Calculated properties

When calcium substituting for zirconium adjacent to an interstitial hydrogen atom in monoclinic ZrO₂ (charge -1, atom: O with 1 H at 0.99 Å, 2 Zr at 2.11 to 2.25 Å and 1 Ca at 2.31 Å, 1.0 Å from the defect) is calculated with PBEsol ΔSCF on r²SCAN geometries (remark: such values missed their lab check), the O 1s XPS chemical shift vs. the equivalent site in the defect-free crystal is 1.25 eV and the O 1s XPS chemical shift vs. the mean of all oxygen sites in the defect-free crystal is 1.03 eV.
We ran LAK on r²SCAN geometries on an O atom (bonded to 1 In, 2 Ga and 1 Zn; 2.99 Å from the defect) at an O vacancy holding two H (charge +2; as one H on metal and a hydroxyl; the missing O was bonded to 1 In, 1 Ga and 1 Zn; nearest metals Ga at 2.0 Å, In at 2.2 Å, Zn at 2.2 Å, Ga at 3.2 Å and Ga at 3.8 Å) in amorphous indium gallium zinc oxide with an atomic ratio of In:Ga:Zn = 1:4:1 (remark: such values missed their lab check; a learned potential made the glass) and found that its ¹⁷O quadrupole coupling constant (C_Q) is 2.81 MHz.
We ran DD-PBE0 on interstitial H in non-crystalline In-W oxide of metal ratio In:W = 14:1 (mean of the values at the individual sites) (remark: a learned potential made the glass; not checked against measurements; single trapped electrons weren't searched, and may be lower in hybrids) and found that its (+1/-1) transition level below the conduction band minimum (only hydride configurations counted for charge -1) is -0.88 eV.
When GeTe (space group R3m, No. 160) (polar rhombohedral phase, (112̄0)[1̄101] shear, remaining stresses relaxed) is calculated with PBEsol (remark: not checked against measurements), the γ_eng at τ_peak is 12.2 %.
When thermal ALD of Pt on Pt(111) from Pt(acac)2, then B2H6 (doses: 10 Pa for 2 s then 100 Pa for 10 s, with 5 s purges, acac: acetylacetonate) is calculated with a mean-field microkinetic model on r²SCAN+rVV10//rev-vdW-DF2 (worse than guessing on published processes) (remark: this model missed its lab check; the model has no sink for the precursor's carbon, so any that stays limits growth; saturation is unsure, as dense layers rebuild the surface; no growth of Pt, with solid B13C2 favoured; that may be false, as this functional puts deposition too far uphill), the net per-cycle Pt growth at 100 °C is 0.00 atoms/nm².
We ran rev-vdW-DF2 with HSE06 band edges on silver substituting for lithium in ferroelectric TaLiO₃ (μi = μi(pure element) for every species) (remark: not checked against measurements) and found that its formation energy with the Fermi level at midgap is 4.35 eV and its most stable charge state with the Fermi level at midgap is 0.00 e.
When rock salt AlN with B on 4.17% of the cation sites and La on 4.17% of the cation sites (stress-free, one quasi-random Al44B2La2N48 cell) is calculated with r²SCAN+rVV10, the effective coordination number of Al is 5.5, the average bond length of Al is 2.023 Å, the effective coordination number of La is 5.9, the average bond length of La is 2.327 Å, the effective coordination number of B is 3.0 and the average bond length of B is 1.496 Å.
When an In atom (bonded to 6 O; 2.60 Å from the defect) at an O vacancy (charge +2; the missing O was bonded to 4 In; nearest metals In at 2.2 Å, In at 2.4 Å, In at 2.6 Å, Ga at 2.7 Å and In at 2.8 Å) in amorphous indium gallium zinc oxide with an atomic ratio of In:Ga:Zn = 2:3:1 is calculated with LAK on r²SCAN geometries (remark: such values missed their lab check, which had only other elements; a learned potential made the glass), the ¹¹⁵In quadrupolar coupling constant C_Q is 135 MHz.
When an In atom (bonded to 3 C, and to Co of the surface) of intact adsorbed InMe3 on bare CoSi2(111), ending in a Si-Co-Si trilayer (coverage 0.91 per nm²) is calculated with PBEsol ΔSCF on r²SCAN+rVV10 geometries (remark: its lab check passed, but had no case like this; its calibration, in a metal, may not carry over; at best metastable, as a reacted form is lower), the binding energy of the In 3d5/2 photoemission line (zero at the Fermi level, calibrated using one measured line) is 442.52 eV.
We ran r²SCAN ΔSCF on r²SCAN+rVV10 geometries on an N atom (in C6H18HfN3; bonded to 2 C and Hf) of the adsorbed product of the step Hf(NMe2)3* → Hf(NMe2)2* + NMe2* (earlier: Hf(NMe2)4 dissociates at its bond to NMe2) on clean (100) surface of germanium with p(2×2) ordering of buckled dimers (0.78 nm⁻² coverage) (remark: not checked against measurements; the product may have lower forms; less sure, as electrons probably drifted into a level that the hole pulls down) and found that its N 1s BE shift from N attached to 2 C and one Hf in TDMAHf vapor is 0.53 eV and its final-state contribution to the N 1s binding energy shift relative to N bonded to 2 C and Hf in gas-phase Hf(NMe2)4 is -1.81 eV.
When the reaction GeCl3* + H* → GeCl2* + HCl(g) (elimination from an adsorbed fragment; the group's Cl leaves with the other site's H) at the two atoms of one dimer (Si-GeCl3 and Si-H) on otherwise hydrogen-covered, 2×1-reconstructed (001) surface of silicon (A_cell = 2.36 nm²) is calculated with HSE06-D3(BJ)//r²SCAN+rVV10 with a ωB97M-V cluster correction (remark: not checked against measurements; the path ends above the lowest product, and the step's own rise may be far lower; the path's product lies well above the lowest; the saddle may be that of another motion), the largest energy rise from any state to any later state along the reaction coordinate, including product desorption is 3.16 eV.
When P on Si's site near the interface of SiO2 on the polar faces of 4H-SiC (2.3 Å into the amorphous SiO2 from interface 2, the C face, (000-1), of 4H-SiC against SiO2, at a site bonded to 1 C + 3 O) is calculated with r2SCAN (remark: one site in one model; shallow levels aren't counted; its depth differs with its charge), the lowest-energy charge state throughout the 4H-SiC gap is 1 e.